DFT results

Crystal, Symmetry, Case, Theory, Strain energy [meV atom⁻¹], Shear component of the stress tensor [GPa]
iridium gallium antimonide (Ir2GaSb), "P-6m2, no. 187", +3% [11-20]/[1-100] shear strain, PET-MAD-S 1.6 (machine-learned potential), 0.892, 0.580